At the HSE06 on r2SCAN geometries level, an O atom (bonded to 2 In and 1 Ga; to 3 In and 1 Ga without the defect; 1.79 Å from the defect) at an O vacancy (charge +2; the missing O was bonded to 1 In, 1 Ga and 2 Zn; nearest metals Zn at 2.1 Å, Zn at 2.2 Å, Ga at 2.2 Å, In at 2.3 Å and Ga at 2.9 Å) in a-InGaZnO₄ model prepared by cooling at 3 K/ps (remark: such values missed their lab check; a learned potential made the glass) shows an electric quadrupole coupling constant C_Q of the O-17 nucleus of 5.15 MHz.